Computed values

Within PET-OMat-S (machine-learned potential), AgCuBr2 (R3m) is found to have a lowest q = 0 optical phonon frequency ν_opt (minus sign if imaginary) of 24.27 1/cm.

CdMgS5Zn3 (R3m) was studied in PBEsol, where its lowest q = 0 optical phonon frequency ν_opt (minus sign if imaginary) equals 35.12 1/cm.

Within PBE, As2Na2Pd (Cmcm) is found to have a lowest q = 0 optical phonon frequency ν_opt (minus sign if imaginary) of 22.38 1/cm.

Al3AsGa2Sb4 (R3m) was studied in MACE-MPA-0 (machine-learned potential), where its lowest q = 0 optical phonon frequency ν_opt (minus sign if imaginary) equals 33.63 1/cm.

O4SiTi (Cmmm) was studied in rigid-ion Morse (force field), where its lowest q = 0 optical phonon frequency ν_opt (minus sign if imaginary) equals 38.77 1/cm.

Au5CuSn6 (C2/m) was studied in PBEsol, where its lowest q = 0 optical phonon frequency ν_opt (minus sign if imaginary) equals 31.63 1/cm.

MgZnCl4 (P2/m) was studied in PET-MAD-S 1.6+D3(BJ) (machine-learned potential), where its lowest q = 0 optical phonon frequency ν_opt (minus sign if imaginary) equals 96.08 1/cm.

AsPSe2Te (Cm) was studied in PET-OMat-S+D3(BJ) (machine-learned potential), where its lowest q = 0 optical phonon frequency ν_opt (minus sign if imaginary) equals 43.66 1/cm.